Simulation summary

amorphous SiO2 with 4.1 OH per nm², reaction O-H* + AlMe3 → O-AlMe2* + CH4 (AlMe3 = trimethylaluminium) at a full inhibitor layer of acetic acid (bound by AcOH + OH* → C2H3O2* + H2O; 3.4 per nm²), less one molecule per cell,, 1.45 nm² cell, gas at 10 Pa / transition-state theory on optB88-vdW//r²SCAN+rVV10 (remark: not checked against measurements; one patch of a glass that a learned potential made; the slab has a lower form; with estimated vibrations) / log10 of the net rate per site in s⁻¹ at 150 °C, ignoring competing reactions 4.4 / log10 of the net rate per site in s⁻¹ at 250 °C, ignoring competing reactions 3.7 / log10 of the net rate per site in s⁻¹ at 350 °C, ignoring competing reactions 3.0
NH₂/NH-terminated amorphous Si₃N₄ (4.3 NH₂/nm², 4.3 NH/nm²), reaction C5H7O2* + H* → Hacac at a full inhibitor layer of acetylacetone (enol) (bound by Hacac + NH2* → C5H7O2* + NH3; 3.4 per nm²), 1.16 nm² cell / transition-state theory on ωB97M-V//r²SCAN+rVV10 (remark: r2SCAN+rVV10 missed its lab check on layers' densities and losses; a higher saddle may lie on the way; from a constrained structure, not a true saddle; its edge-sharing tetrahedra may be unusually reactive; one patch of a glass that a learned potential made; the loss may only thin the layer; the product isn't quite the equation's; the slab has a lower form; with estimated vibrations) / log10 of the net rate per site in s⁻¹ at 150 °C, ignoring competing reactions -40.1 / log10 of the net rate per site in s⁻¹ at 250 °C, ignoring competing reactions -29.9 / log10 of the net rate per site in s⁻¹ at 350 °C, ignoring competing reactions -22.9 / log10 of the net rate per site in s⁻¹ at 450 °C, ignoring competing reactions -17.9